Calculated properties

Crystal; Space group; Functional; Result
tetragonal Ba2 Bi2 K1 O7; I4/mmm, tetragonal; r2SCAN; bulk modulus 99 GPa
Hf2RhPt; Cmcm; r²SCAN, with independent particles; "film's extinction coefficient k at 193 nm 2.49; film's refractive index n at 193 nm 1.77; thickness for an optical density of 3 at 193 nm 43 nm"